First-principles data

r2SCAN + a Boltzmann size-effect model run on LiIrGa2 (Fm-3m, #225), (110)-oriented single crystal, current direction [1-10], completely diffuse boundary scattering at the surfaces (remark: not checked against measurements; its bulk resistivity comes from a calculation that missed its lab check) finished: line resistivity at 295 K (5 nm CD, aspect ratio 1) = 33.7 uOhm cm, line resistivity at 295 K (10 nm CD, aspect ratio 1) = 25.3 uOhm cm, line resistivity at 295 K (20 nm CD, aspect ratio 1) = 21.2 uOhm cm
r2SCAN+rVV10 run on bare Cu(111) surface, tetrakis(dimethylamido)hafnium adsorbed on a full inhibitor layer of (dimethylamino)dimethyl(octyl)silane (bound by SiMe2(nOct)(NMe2) → SiC12H28N* + ½ H2; 1.3 per nm²), 1.48 nm² surface unit cell finished: shortest intermolecular H···H contact (molecule to inhibitor) = 2.13 Å, vertical position of the precursor's Hf atom relative to the topmost non-hydrogen atom of the unperturbed layer, positive above = 1.8 Å, net Bader charge on the adsorbed molecule = 0.02 e